First-principles data

With RPBE//r²SCAN+rVV10, we obtain for the reaction Hf* + 4 F* + 2 Hhfac(g) → Hf vacancy + HfF2(hfac)2(g) + 2 HF(g) at a top Hf atom (originally bonded to 6 F; already out on the surface, 6.3 Å from its lattice site) on fluorinated monoclinic HfO2(-111), with 18.3 F per nm² (in a rebuilt form of the surface, 1.31 nm² cell) (remark: r2SCAN+rVV10 missed its lab check on which materials etch; the surface has many rebuilt forms, and lower ones may exist; the surface is metastable, as it has a lower form) an energy change of the overall reaction per etched atom of 1.23 eV.
Calculations on the reaction Y* + 3 F* + 3 SiCl4(g) → YCl3(g) + 3 SiFCl3(g) at the added Y atom (originally bonded to 6 F) on YF3(010) with one added YF3 unit (1.66 nm² cell) with ωB97M-V//r²SCAN+rVV10 (remark: r2SCAN+rVV10 missed its lab check on which materials etch) yield an energy change of the overall reaction per etched atom of 1.96 eV.
Calculations on the reaction Li* + F* + NH3(g) → Li vacancy + Li(NH2)(g) + HF(g) at a top Li atom (originally bonded to 5 F) on LiF (100) surface (1.18 nm² cell) with HSE06-D3(BJ)//r²SCAN+rVV10 (remark: r2SCAN+rVV10 missed its lab check on which materials etch) yield an energy change of the overall reaction per etched atom of 5.84 eV.
Calculations on the reaction Sn* + 4 F* + 4 iPrOH(g) → Sn vacancy + Sn(OiPr)4(g) + 4 HF(g) at a top Sn atom (originally bonded to 5 O and 1 F) on fluorinated rutile SnO2(110) (9.3 F/nm²) (1.29 nm² cell) with ωB97M-V//r²SCAN+rVV10 (remark: r2SCAN+rVV10 missed its lab check on which materials etch; sensitive to the slab's thickness) yield an energy change of the overall reaction per etched atom of 6.89 eV.